{"compound": "LiGaC", "space_group": "No. 194", "method": "MACE-MPA-0 (machine-learned potential)", "cell volume per atom [Å^3/atom]": 12.9}
{"compound": "GeSSe", "system": "sheet", "method": "DFT (r2SCAN)", "remark": "doubtful", "ionization potential [eV]": 5.79}
{"compound": "Sc2InAl2N5", "space_group": "No. 71", "system": "-1.5% uniaxial strain along [100]", "method": "DFT (r2SCAN)", "CBM effective mass [m₀]": 0.70}
{"compound": "Ti2Ta2Ni2B", "space_group": "No. 119", "method": "DFT (PBE)", "magnetic moment per atom [Bohr magnetons per atom]": 0.00}
{"compound": "ordered Al0.75In0.25P", "space_group": "No. 215", "system": "-0.5% biaxial strain in the (001) plane", "method": "DFT (PBEsol)", "calculated band gap [eV]": 1.60}
{"compound": "AgCuPdSn", "space_group": "No. 25", "method": "DFT (PBE)", "cell volume per atom [Å^3/atom]": 17.2}
{"compound": "LaNaOS", "space_group": "No. 129", "method": "MS2", "calculated lowest direct bandgap [eV]": 3.591}
{"compound": "Pt4GeSi3", "space_group": "R3", "system": "on the lattice of Co4GeSi3", "method": "SevenNet-l3i5 (machine-learned potential)", "lowest ω_opt(Γ) (< 0 if imaginary) [1/cm]": 80.33}